Simulation summary

1. cubic molybdenum (Mo) in Im3̄m, no. 229, defect pair of ruthenium and off-center fluorine, each replacing one molybdenum atom,, periodic simulation cell of 108 sites: DFT-r2SCAN (remark: this method missed its lab check on indium's pairs in Cu and Ag; may include binding to the vacancy beside F) binding energy Eb in the most energetically favorable arrangement identified (positive values indicate attraction) 0.423 eV
2. Ru in P63/mmc, F-N pair (F off-centre on a vacant Ru site and interstitial N), 96-site supercell, 2.42 Å apart, sharing no host neighbours, F beside 3 Ru, N beside 5 Ru: RPBE on rescaled r²SCAN geometries (remark: not checked against measurements; may include binding to the vacancy beside F; the interaction reaches far, so further shells and periodic images may matter) E_bind (> 0 attractive, < 0 repulsive) 1.210 eV
3. cubic copper (Cu) in Fm3̄m, no. 225, Rh_Cu–F_Cu defect pair, supercell size 108 sites, actual separation 4.33 Å, lattice-site separation 4.37 Å, 1 shared neighboring host atom: PBEsol on rescaled r²SCAN geometries (remark: the same calculation in r2SCAN missed its lab check on indium's pairs in Cu and Ag) E_bind (> 0 attractive, < 0 repulsive) 0.013 eV